crystal, symmetry, system, method, remark, result
monoclinic PbSn₅Se₆, "C2/m, monoclinic", +1.2% shear strain between [001] and [010], r2SCAN meta-GGA, -, energy relative to the unstrained cell 0.396 meV/atom; shear stress 0.386 GPa
trigonal Ga₆PSb₅, "P3m1, trigonal", -, PET-MAD-S 1.6 (machine-learned potential), without LO-TO splitting, highest zone-center phonon frequency 341 cm⁻¹
Nb2RuCu, Fm-3m, -, r2SCAN meta-GGA, -, "density of states within about 0.2 eV of the Fermi level 1.218 states/eV per atom; mean Fermi velocity 2.677 10⁵ m/s; Drude plasma energy (mean over directions) 4.847 eV; resistivity times mean free path, ρλ (mean over directions) 7.317 10⁻¹⁶ Ω m²"
orthorhombic Zr₂VN₃, "Immm, orthorhombic", -, r2SCAN meta-GGA, -, formation energy -1.70 eV per atom